{"formula": "gaseous CaBr", "case": "name: calcium monobromide", "xc": "binary-encounter-Bethe (BEB) theory on Hartree-Fock orbitals with an ωB97M-V threshold", "remark": "this method missed its lab check", "peak electron-impact TICS [Å²]": 9.53}
{"formula": "N on O's site near the interface of amorphous Al2O3 on amorphous InGa3Zn2O8", "case": "1.2 Å into the amorphous Al2O3 from interface 1, at a site bonded to 2 Al + 1 Ga", "xc": "TASK", "remark": "one site in one model; the glass itself may hold the carrier; includes a wider rearrangement of the stack; not converged with the cell's size; an unsure charge correction; the same calculation in HSE06 missed its lab check", "(+4/+1) charge transition level above the a-InGa3Zn2O8 VBM [eV]": 0.73}
{"formula": "Si(110) surface with each topmost Si atom bonded to one H atom", "case": "etch step Br2(g) → Br (held as an anion, near the surface but with no covalent bond to it) + Br (on a further Si and its neighbour Si), with the surface's Si-Si parted (the first reaction of Br2 near the Si-Si chain bond of (*Si)(*SiH)2SiBr), periodic slab with a lateral area of 1.25 nm²", "xc": "RPBE//r²SCAN+rVV10", "remark": "not checked against measurements", "binding energy of the reactant to the surface (negative if bound) [eV]": -0.01, "reaction energy ΔEr (product relative to isolated reactants) [eV]": 1.01}
{"formula": "4H-SiC", "case": "antisite silicon on the carbon sublattice paired with silicon-site vanadium, 4H polytype, charge -1, spin 1, on the quasi-cubic site of C and the quasi-cubic site of Si, about C3v symmetry, nucleus: C with 3 Si at 1.83 to 1.84 Å and 1 V at 2.00 Å, 2.0 Å from the atom with the most spin, mean of 3 alike", "xc": "r²SCAN on HSE06 geometries", "∫(ρ↑ − ρ↓) dV over the atom's Voronoi cell [electrons]": 0.013}
{"formula": "baddeleyite-type HfO2", "case": "scandium-tantalum pair (Sc_Hf–Ta_Hf), most stable geometry for each charge state", "xc": "HSEsol", "remark": "the supercell may bias an open shell's anisotropy; not checked against measurements", "lowest eigenvalue of the elastic dipole tensor in charge state +1, with the Fermi level at the VBM (positive for lattice expansion) [eV]": -9.1, "middle eigenvalue of the elastic dipole tensor, charge state +1, EF at the valence band maximum (positive for lattice expansion) [eV]": -4.5, "P1 in the +1 charge state for EF = Ev (elastic dipole principal values ordered P1 ≥ P2 ≥ P3, positive for dilatation of the crystal) [eV]": -2.9}
{"formula": "isolated Co adatom on Al(111) with 25% Zn in the top layer", "xc": "RPBE", "remark": "the same calculation in r2SCAN+rVV10 missed its lab check on metal adatoms; the adatom is metastable, as it's lower once it enters or rearranges the surface; functionals disagree on its spin; the added element's arrangement is assumed", "adsorption energy relative to the free atom (negative = bound) [eV]": -3.171}
{"formula": "N on Si's site with added H near the interface of nitrided SiO2 on Si(001)", "case": "z = 2.6 Å into Si, with z = 0 at interface 1", "xc": "HSE06 hybrid DFT", "remark": "one site in one model; includes a wider rearrangement of the stack; the passivant doesn't stay bonded at the defect; not checked against measurements", "reaction energy ΔE for passivation with a reservoir of H2 molecules (Fermi level in the middle of the silicon band gap, negative when exothermic) [eV]": -1.48}
{"formula": "Ge(111), with one H on each top Ge atom", "case": "etch step (*Ge)2Ge(OH)2 + H2O(g) + H2O(g) → (*Ge)Ge(OH)3 + *GeH + H2O(g) (H2O breaking the Ge-Ge back bond, with a second H2O as the proton's relay; once the site has reacted with 1 H2O), 1.25 nm² cell", "xc": "rev-vdW-DF2//r²SCAN+rVV10", "remark": "r2SCAN+rVV10 missed its lab check on barriers", "energy barrier from the adsorbed reactants to the transition state [eV]": 1.82, "barrier height relative to the separated reactants [eV]": 0.86, "energy barrier for the back reaction from the adsorbed product complex [eV]": 0.88}
{"formula": "Gd-doped polar orthorhombic HfO2 (Pca2₁) with Gd on 6.25% of cation sites and charge-compensating vacancies on 1.56% of O sites", "case": "film orientation (001), biaxial strain +2%, one Hf30Gd2O63 SQS, switching path: uniform, via Pbcm, oxygen through the cation planes", "xc": "r²SCAN+rVV10", "remark": "this method missed its lab check; real films switch at far lower fields", "intrinsic coercive field from the maximum slope of the switching path, forward [MV/cm]": 17.3, "intrinsic coercive field from the maximum slope of the switching path, backward [MV/cm]": 16.9}
{"formula": "bixbyite Y2O3", "case": "yttrium-site copper, on Y bonded to 6 O at 2.28 Å on average, magnetization 2 μB per cell at charge 0 and 1 μB per cell at charge -1, not the lowest-energy form at charge -1", "xc": "DD-r²SCAN", "remark": "the host also self-traps holes; from an extrapolated curve; such barriers missed their lab check, and real ones can be far lower", "classical hole-capture energy barrier from the crossing of the configuration-coordinate curves, initial charge -1 [eV]": 0.29}
{"formula": "a regular O atom (as a self-trapping site) near the interface of amorphous HfO2 on amorphous SiO2", "case": "1.1 Å into the amorphous HfO2 from interface 1, at a site bonded to 2 Hf", "xc": "HSE06 hybrid DFT", "remark": "one site in one model; this method missed its lab check", "effective U for charge state +1 [eV]": -0.45}
{"formula": "adsorbed N atom on PF3-precovered Mo(110), PF3 precoverage 3.6 × 10¹⁴ cm⁻²", "case": "simulation cell of 1.12 nm² in the surface plane", "xc": "optB88-vdW//rev-vdW-DF2", "remark": "the same calculation in rev-vdW-DF2 missed its lab check on clean surfaces", "E_f (vs. NH3(g), H2(g)) [eV]": -1.01, "shift in adsorption energy vs. the clean surface (positive if weaker) [eV]": 0.00}
{"formula": "amorphous SiO2 with a surface OH density of 4.1 nm⁻²", "case": "gain peak (mostly the O-H stretch of hydrogen-bonded OH bonded to Si) in the infrared difference spectrum (after less before, reacting groups only, field normal to the surface, 20 cm-1 line width) of the step O-H* + SiMe3Cl → O-SiMe3* + HCl, lateral cell size 1.5 nm²", "xc": "r²SCAN+rVV10", "remark": "such values missed their lab check in r2SCAN+rVV10; one small patch, and a learned potential made the glass; the product may have lower forms", "harmonic frequency ω [cm⁻¹]": 3586}
{"formula": "monoclinic ZrO2", "sg": "P21/c, monoclinic", "case": "chlorine-hydrogen pair (Cl_O–H_i), charge +1, spin 1/2, on the O site with 3 Zr at a mean 2.09 Å, about C1 symmetry, nucleus: O with 4 Zr at 2.11 to 2.30 Å, 2.11 Å from the atom with the most spin", "xc": "HSE06 hybrid DFT", "remark": "this charge is never the stable one", "smallest-magnitude principal value of the ¹⁷O hyperfine tensor [MHz]": 7.38, "intermediate-magnitude principal value of the ¹⁷O hyperfine tensor [MHz]": 10.2, "¹⁷O principal hyperfine coupling constant (largest in magnitude) [MHz]": -14.3, "A_iso^core(¹⁷O) [MHz]": 3.80}
{"formula": "cubic CdTe", "case": "phosphorus-vacancy pair (P_Te–V_Cd), charge -2, C3v symmetry, local vibrational mode: the highest of 2, 2-fold degenerate", "xc": "r2SCAN meta-GGA", "fraction of the mode's kinetic energy localized on the defect's P atom": 0.88, "mode KE fraction on one Cd at 2.52 Å from defect P (max. of 3 values)": 0.04, "fraction of the mode's kinetic energy on a Cd atom 2.52 Å from the defect's P atom (2nd largest fraction among 3 such atoms)": 0.04, "fraction of the mode's kinetic energy on a Cd atom 2.52 Å from the defect's P atom (3rd largest fraction among 3 such atoms)": 0.04}
{"formula": "CaF2", "sg": "Fm-3m", "case": "O on F's site next to interstitial F, in its lowest form at each charge", "xc": "HSE06 hybrid DFT", "remark": "the spin is unsure; not checked against measurements", "transition level ε(0/-) measured from the VBM [eV]": 3.87, "shift per unit pressure of the (0/-1) defect level measured from the valence band edge, ET − EV [meV/GPa]": 11, "pressure coefficient of the energy separation from the (0/-1) level up to the CBM [meV/GPa]": 65}
{"formula": "F on O's site in amorphous InGaZnO4", "case": "at an O site originally bonded to Ga at 1.89 Å, Ga at 1.89 Å, In at 2.20 Å", "xc": "HSE06 hybrid DFT", "remark": "a learned potential made the glass; not checked against measurements; one site in one model; includes a lasting rearrangement of the glass", "Fermi level, counted upwards from the conduction band minimum, at which the ion takes two electrons and parts into a neutral O vacancy and a distant ion (charge +1) [eV]": 0.76}
{"formula": "an adatom of Cl on free-standing monolayer SnO", "xc": "HSE06 hybrid DFT", "remark": "the defect holds the carrier little better than the perfect sheet does; an unsure charge correction; such values missed their lab check", "transition level ε(-/2-) measured from the VBM [eV]": 4.44, "transition level ε(-/2-) measured down from the CBM [eV]": -0.45, "ε(-1/-2) − E_vac [eV]": -1.66}
{"formula": "a single Y adatom on Au(111)", "xc": "r²SCAN+rVV10", "nearest-neighbor Au distance at the saddle point of the minimum-barrier hop [angstrom]": 2.66, "perpendicular height at the transition state for the most favourable hop, referenced to the clean surface's highest atom [angstrom]": 1.94, "net Bader charge at the saddle point of the lowest-energy hopping path [e]": 1.71, "magnitude of the adatom's Hirshfeld magnetic moment (spin only) at the easiest hop's transition state [μB]": 0.00}
{"formula": "bare ZnS(110) (zinc-blende phase)", "case": "etch step COF2(g) → COF (on 1 S) + F (on 1 Zn) (COF2 breaking its C-F bond), lateral cell area of 1.22 nm²", "xc": "transition-state theory on HSE06-D3(BJ)//r²SCAN+rVV10", "remark": "not checked against measurements; a lower path may exist", "lg(r/s⁻¹) per free surface site at 25 °C, starting from the gas at a pressure of 1 Torr": -10.6, "lg(r/s⁻¹) per free surface site at 250 °C, starting from the gas at a pressure of 1 Torr": -5.6, "lg(r/s⁻¹) per free surface site at 600 °C, starting from the gas at a pressure of 1 Torr": -2.8, "log10 of the rate constant (s⁻¹) from the adsorbed state at 25 °C": -6.9, "log10 of the rate constant (s⁻¹) from the adsorbed state at 250 °C": 1.2, "log10 of the rate constant (s⁻¹) from the adsorbed state at 600 °C": 5.5}
{"formula": "pristine Cu(111) slab", "case": "band of the antisymmetric N-C stretch of CH3 bonded to N (mixed with the rock of CH3 bonded to N; the higher in wavenumber of 2 such; one mode per cell) at the reacting site after the step SiMe3(NMe2) → SiMe3* + NMe2*, lateral cell size 0.9 nm²", "xc": "DFT (PBEsol)", "remark": "not checked against measurements; the product may have lower forms", "out-of-plane IR intensity per cell [km/mol]": 0.0}
{"formula": "SiO2 on 4H-SiC(11-20)", "case": "Si atom (bonded to 4 C at 1.87 to 1.93 Å; 3.0 Å from the defect's centre; 3.8 Å into the 4H-SiC from the interface) at a Si vacancy (charge +1; spin moment 1 μB; 2.2 Å into the 4H-SiC from the interface) in a stack", "xc": "HSE06 hybrid DFT", "remark": "one small model of the interface; includes a wider rearrangement of the stack; atoms move off their sites", "IAO partial charge on Si in the ground state [e]": 1.05}
{"formula": "clean Si(001)-(2×1) surface with As as the topmost atomic layer", "case": "neutral Sb atom on Si's site, 2.36 nm² slab cell", "xc": "rev-vdW-DF2//r²SCAN+rVV10", "remark": "r2SCAN+rVV10 missed its lab check", "segregation energy from the ninth to the second atomic layer, negative if favourable [eV]": -0.32, "third-layer segregation energy between the dimer rows, referenced to the ninth layer, negative if favourable [eV]": -0.11, "E_seg, 9th → 4th layer, between dimer rows (negative if favorable) [eV]": -0.10, "fourth-layer segregation energy under a dimer row, referenced to the ninth layer, negative if favourable [eV]": 0.15, "segregation energy from layer 9 to layer 6, negative if favorable [eV]": 0.00}
{"formula": "amorphous In-Ga-Zn oxide (In:Ga:Zn = 3:1:1)", "case": "Ga atom (bonded to 5 O; 2.96 Å from the defect) at interstitial H (charge +1; as a hydroxyl; nearest metals In at 2.4 Å, Zn at 2.6 Å, In at 2.6 Å, In at 2.9 Å and Ga at 3.0 Å)", "xc": "r2SCAN meta-GGA", "remark": "such values missed their lab check; a learned potential made the glass", "⁷¹Ga quadrupole coupling constant (C_Q) [MHz]": -13.3, "asymmetry parameter of the nuclear quadrupole interaction": 0.84}